Computed values

With hybrid DFT (HSE06), we obtain for Ba<sub>2</sub>SnTe<sub>3</sub> in C2/c (-0.75% isotropic strain within the (001) plane) a lattice parameter a of 15.19 angstrom, a cell parameter along the b axis of 6.902 angstrom, a c-axis length of 9.714 angstrom, a density ρ of 5.337 g/cc, an average nearest-neighbor distance ⟨d<sub>NN</sub>⟩ of 3.236 angstrom and a shortest center-to-vertex distance in the Ba coordination polyhedron of 3.450 angstrom.